Computed values

Within LAK on r2SCAN geometries, an O atom (bonded to 4 In; 3.53 Å from the defect) at an O vacancy (charge +2; the missing O was bonded to 3 In; nearest metals In at 2.5 Å, In at 2.6 Å, In at 2.6 Å, In at 3.4 Å and In at 3.4 Å) in amorphous InZnO_x (In/Zn = 5/1) (remark: such values missed their lab check; a learned potential made the glass; the sign means little, as η is near 1) is found to have a ¹⁷O C_Q of 2.51 MHz.

Within LAK on r2SCAN geometries, an O atom (bonded to 4 Zn; 2.90 Å from the defect) at an O vacancy with one H 2.1 Å away (charge -1; as H on metal; the missing O was bonded to 2 In and 2 Zn; the metals nearest to the vacant site are In at 1.4 Å, Zn at 2.2 Å, Zn at 2.6 Å, Zn at 2.7 Å and In at 2.7 Å) in amorphous 5:1:6 indium-gallium-zinc oxide (remark: such values missed their lab check; a learned potential made the glass; the structure isn't a minimum in HSE06; it may ionize in a larger cell; metals trap two of the electrons, and in HSE06 such forms are almost never as stable as charge +1) is found to have a ¹⁷O C_Q of 3.27 MHz.